| Formula | Symmetry | Method | Calculated bandgap energy [eV] |
|---|---|---|---|
| Na2Si25C24H15I | P1 | HSE06 | 3.72 |
| Ag₁₅CuNbP₁₅N₃₂ | I4̄ | r²SCANh | 2.26 |
| Ni₁₆GaSi₃₁ | R3m | r2SCAN | 0.00 |
| Na₃AuO₂ | Ibam | DD-r²SCANH with spin-orbit coupling | 3.27 |
| TaVO₅ | P2₁/c | r²SCAN+U+rVV10 | 2.12 |
| rhombohedral barium bismuth oxide | - | HSE06 | 0.76 |
| CoTcSi14N32 | P-1 | HSE06 | 2.05 |
| In2Ga3AlAs6 | P21 | HSE06 | 1.32 |
| BaSr(O₂)₂ | C2/m | DD-r²SCANH with spin-orbit coupling | 6.26 |
| Ni₃Pt₃GeSi₂ | P6̄2m | r2SCAN | 0.00 |
| Zn3H2O2 | P-4m2 | r2SCAN | 2.61 |
| Mg₂Sc₂Hf₂O₉ | P3̄c1 | HSE06 | 6.33 |